## tetragonal Ga5ZnY [P4/mmm], substitutional indium on the gallium site (11-fold site), 1 of 20 replaced
r2SCAN+SOC results
density of states within about 0.4 eV of the Fermi level: 0.325 states/eV per atom

## hexagonal CuAuV4C2 [P-6m2]
r2SCAN+SOC results
density of states within about 0.4 eV of the Fermi level: 0.647 states/eV per atom

## Mn2Ni5Ge [Pbam], Co substituting for Ni (site 3 of 3), 1 in 20
MVS results
density of states within about 0.4 eV of the Fermi level: 0.493 states/eV per atom
spin polarisation near the Fermi level: -25.51 %
net spin moment of the cell: 41.56 μB
largest spin moment on one atom: 3.635 μB

## NbWMo2Te8 [P-6m2], As substituting for Te (site 4 of 4), 1 in 32
HISS results
remark: doubtful: the cells may differ in a second way, such as a distortion that only some of them made, so their differences needn't come from the stated change
density of states within about 0.4 eV of the Fermi level: 0.257 states/eV per atom